Computed values

r2SCAN meta-GGA gives He at an interstitial site in Ti3Ge (titanium germanide) (I-4) a change of the cell's net moment with one He atom added of 0.00 μB. the study of a defect (r2SCAN, along one configuration coordinate) gives substitutional Ni on the Cu site in LiCuHgSiS4 (I-4) a room-temperature width of the acceptor's emission band of 0.28 eV and a defect's Huang-Rhys factor of 7.2. r2SCAN+rVV10 gives BaAc3SbTe3 (P4/mmm) a shear modulus of 25 GPa and a Young's modulus of 65 GPa. r2SCAN meta-GGA gives Cd4PtO6 (R-3c) an energy of formation of -1.00 eV per atom. r2SCAN meta-GGA gives SrLa2NiS2 (strontium lanthanum nickel sulfide) (P-3m1) a net moment of 0.00 μB per atom. r2SCAN+rVV10 gives LiTiO(AsO4) (P21/c) a calculated band gap of 3.45 eV. r2SCAN meta-GGA predicts that a neutral vacancy on the Y sublattice in Y2NiRhSi2 (yttrium nickel rhodium silicide) (Pmc21) (yttrium chemical potential at its upper limit) has a defect formation energy of 3.71 eV. r2SCAN+rVV10 gives MgInO(PO4) (P-1) a net moment of 0.00 μB per atom. HSE06 hybrid DFT predicts that ordered Ba0.5Sr0.5Si2 (Pnma) has a calculated least direct gap of 1.30 eV. r2SCAN meta-GGA gives HfPt5Si (hafnium platinum silicide) (P4/mmm) an energy of formation of -0.85 eV per atom. r2SCAN meta-GGA predicts that Mg7Cd3Zn2As8 (magnesium cadmium zinc arsenide) (Pmm2) has a density of 4.34 g/cm³, an energy above competing phases of 24 meV/atom and a cohesive energy of 2.58 eV/atom. DFT (PBEsol) gives the Ac-Pd-In compound AcPdIn (P-62m) an energy of formation of -0.77 eV per atom.